{"compound": "orthorhombic Cu3Rh", "space_group": "Cmmm", "method": "GGA-PBEsol", "density of states within about 0.2 eV of the Fermi level [states/eV per atom]": 0.718, "mean Fermi velocity [10⁵ m/s]": 3.900}
{"compound": "trigonal NbLiNaO2", "space_group": "P3m1", "system": "at p = 10 GPa", "method": "WC", "density of states within about 0.2 eV of the Fermi level [states/eV per atom]": 0.325}
{"compound": "orthorhombic SnNi", "space_group": "Pnma", "system": "-1.5% [001] uniaxial strain", "method": "GGA-PBEsol", "density of states within about 0.2 eV of the Fermi level [states/eV per atom]": 0.289, "energy relative to the unstrained cell [meV/atom]": 0.495, "uniaxial stress, positive in tension [GPa]": -0.636}
{"compound": "AgCuSn", "space_group": "I4mm", "system": "at 16 GPa", "method": "GGA-PBE", "density of states within about 0.2 eV of the Fermi level [states/eV per atom]": 0.251, "mean Fermi velocity [10⁵ m/s]": 11.10}
{"compound": "tetragonal In2AgCoBa", "space_group": "I4mm", "method": "LAK", "density of states within about 0.2 eV of the Fermi level [states/eV per atom]": 0.565, "spin polarisation near the Fermi level [%]": -2.77}
{"compound": "AgCu2Sn", "space_group": "P-6m2", "system": "+0.8% biaxial strain in the (0001) plane", "method": "GGA-PBEsol", "density of states within about 0.2 eV of the Fermi level [states/eV per atom]": 0.410, "mean Fermi velocity [10⁵ m/s]": 9.429, "energy relative to the unstrained cell [meV/atom]": 1.138, "mean in-plane stress, positive in tension [GPa]": 1.221}
{"compound": "cubic Cu4NbTi", "space_group": "F-43m", "method": "vdW-DF-cx", "density of states within about 0.2 eV of the Fermi level [states/eV per atom]": 1.648}
{"compound": "tetragonal Ni2FeGe", "space_group": "P4/mmm", "system": "-1% (001) biaxial strain", "method": "LDA", "remark": "not the ground state", "density of states within about 0.2 eV of the Fermi level [states/eV per atom]": 0.825, "mean Fermi velocity [10⁵ m/s]": 1.823, "spin polarisation near the Fermi level [%]": -71.80, "largest spin moment on one atom [μB]": 1.972}